According to r2SCAN+rVV10, a Cl atom (bonded to 3 La of the surface) of the adsorbed product of the step HfCl4 → HfCl3* + Cl* on adsorbate-free hexagonal La₂O₃(0001) (θ = 0.83 nm⁻²) (remark: the product may have lower forms) has a shortest Cl–La_surf bond distance of 2.88 Å, a longest Cl–La bond length to the surface of 3.10 Å and a vertical distance above the highest heavy atom of the adsorbate-free surface of 1.5 Å.